Calculated properties

1. slab model of the monoclinic HfO2 (110) surface (P21/c, free-standing, 4 cation layers), unpassivated: r²SCAN+rVV10 (remark: not checked against measurements) mean bond length in cation layer 1 (counted from the surface, mean of both faces) 2.063 Å, mean bond length in cation layer 2 (counted from the surface, mean of both faces) 2.111 Å
2. freestanding (101)-oriented rutile SnO2 (P42/mnm) film 4 cation layers thick, unpassivated: r²SCAN+rVV10 (remark: not checked against measurements) mean bond length in cation layer 1 (counted from the surface, mean of both faces) 2.041 Å, mean bond length in cation layer 2 (counted from the surface, mean of both faces) 2.063 Å
3. slab model of the monoclinic Hf0.5Zr0.5O2 (110) surface (P21/c, free-standing, 8 cation layers), interleaved Hf and Zr planes, top and bottom surfaces each with 2 H2O adsorbed per 38 Å² cell: r²SCAN+rVV10 (remark: not checked against measurements) mean bond length in cation layer 1 (counted from the surface, mean of both faces) 2.115 Å, mean bond length in cation layer 2 (counted from the surface, mean of both faces) 2.140 Å, mean bond length in cation layer 3 (counted from the surface, mean of both faces) 2.131 Å, mean bond length in cation layer 4 (counted from the surface, mean of both faces) 2.135 Å
4. freestanding (101)-oriented ZrO2 thin film 8 cation layers thick, cut from the ferroelectric orthorhombic Pca2_1 phase, polarization along c, 1 Cl⁻ adsorbed on the positive surface and 1 H⁺ on the negative surface per 37 Å² cell: r²SCAN+rVV10 (remark: not checked against measurements) mean bond length in cation layer 1 (counted from the polarization's positive face) 2.119 Å, mean bond length in cation layer 2 (counted from the polarization's positive face) 2.163 Å, mean bond length in cation layer 3 (counted from the polarization's positive face) 2.150 Å, mean bond length in cation layer 4 (counted from the polarization's positive face) 2.151 Å, mean bond length in cation layer 5 (counted from the polarization's positive face) 2.148 Å, mean bond length in cation layer 6 (counted from the polarization's positive face) 2.147 Å
5. a free-standing (100) film of 8 cation layers cut from anatase (I41/amd) TiO2, 2×1 cell, with 4 HCl taken up on each face per 72 Å² cell: r²SCAN+rVV10 (remark: not checked against measurements) mean bond length in cation layer 1 (counted from the surface, mean of both faces) 2.013 Å, mean bond length in cation layer 2 (counted from the surface, mean of both faces) 1.947 Å, mean bond length in cation layer 3 (counted from the surface, mean of both faces) 1.947 Å, mean bond length in cation layer 4 (counted from the surface, mean of both faces) 1.944 Å
6. free-standing β-Ga2O3 (001) slab (C2/m phase) with 6 cation layers, 12.2 × 3.0 × 5.8 Å cell setting, 2×1 lateral supercell, uptake of 2 NH3 per 37 Å² of each surface: r²SCAN+rVV10 (remark: not checked against measurements; sensitive to the arrangement of H) mean bond length in cation layer 1 (counted from the face with the higher vacuum level) 1.936 Å, mean bond length in cation layer 2 (counted from the face with the higher vacuum level) 1.930 Å, mean bond length in cation layer 3 (counted from the face with the higher vacuum level) 1.930 Å, mean bond length in cation layer 4 (counted from the face with the higher vacuum level) 1.931 Å, mean bond length in cation layer 5 (counted from the face with the higher vacuum level) 1.931 Å, mean bond length in cation layer 6 (counted from the face with the higher vacuum level) 1.935 Å
7. a free-standing (001) film of 6 cation layers cut from θ (C2/m) Al2O3, indexed on a 11.8 × 2.9 × 5.6 Å cell, 2×1 cell, with 1 × (O added as a peroxide) on each face per 34 Å² cell: r²SCAN+rVV10 (remark: not checked against measurements) mean bond length in cation layer 1 (counted from the surface, mean of both faces) 1.874 Å, mean bond length in cation layer 2 (counted from the surface, mean of both faces) 1.850 Å, mean bond length in cation layer 3 (counted from the surface, mean of both faces) 1.849 Å
8. a free-standing (0001) film of 3 cation layers cut from wurtzite (P63mc) AlN, 2×2 cell, with 3 × (F⁻ added on the positive face and H⁺ added on the negative face) per 33 Å² cell: r²SCAN+rVV10 (remark: not checked against measurements) mean bond length in cation layer 1 (counted from the polarization's positive face) 1.854 Å, mean bond length in cation layer 2 (counted from the polarization's positive face) 1.892 Å, mean bond length in cation layer 3 (counted from the polarization's positive face) 1.876 Å